DFT results

InAsTe3 (P21/c) | r2SCAN+rVV10 | formation energy: -0.1 eV/atom
Hf2Pd3Zn (P4mm) | r²SCAN | formation energy: -0.7 eV/atom
Tl3NdS3 (P21/m) | r2SCAN+rVV10 | formation energy: -1.1 eV/atom
ScAl2B6 (P6/mmm) | r2SCAN+rVV10 | formation energy: -0.4 eV/atom
CaThBr6 (Pmma) | r2SCAN+rVV10 | formation energy: -2.1 eV/atom
YSe3 (Cmcm) | r2SCAN+D4 | formation energy: -1.4 eV/atom
spinel Na2WO4 | r2SCAN0 | formation energy: -2.3 eV/atom [experiment: formation enthalpy -1547 kJ/mol (cubic, 298 K)]
CrGeSbO6 (P42nm) | r2SCAN+U+rVV10 | formation energy: -2.0 eV/atom
Ag16Hg7TiSi8O32 (P1) | r²SCAN | formation energy: -1.4 eV/atom
Hf2Nb2C3 (R-3m) | r²SCAN | formation energy: -0.9 eV/atom
LaPd2Ga3 (P6/mmm) | r²SCAN | formation energy: -0.8 eV/atom
Ag2ZrBr6 (R-3) | r2SCAN+rVV10 | formation energy: -1.1 eV/atom
Ca3Pt2Ga (Fd-3m) | r²SCAN | formation energy: -0.7 eV/atom
NiTe (P42/m) | r2SCAN+rVV10 | formation energy: 0.0 eV/atom [experiment: NiTe (NiAs type, P63/mmc): formation enthalpy -37.6 kJ/mol (298 K)]
Cs16Hg7ZnI8Br24 (Cm) | HSEsol | formation energy: -1.4 eV/atom
Sc3B4 (R-3m) | r2SCAN+rVV10 | formation energy: -0.8 eV/atom
BaAg6Sn2 (P4/mmm) | r2SCAN+rVV10 | formation energy: -0.2 eV/atom
Mg2GeSiN4 (Pmn21) | HSE | formation energy: -0.9 eV/atom
Ti2W (P-3m1), nonmagnetic calculation | r²SCAN | formation energy: 0.0 eV/atom
Sc9As5O5 (P4/n) | r2SCAN+rVV10 | formation energy: -2.5 eV/atom
Cu2SnTeS2 (Imm2) | r²SCAN | formation energy: -0.3 eV/atom
HoGeSi (Cmcm) | DFT-LDA | formation energy: -0.7 eV/atom
LaCu4 (I-4m2) | r²SCAN | formation energy: -0.1 eV/atom
Zr4CoBi2 (I4/mcm) | r2SCAN+rVV10 | formation energy: -0.4 eV/atom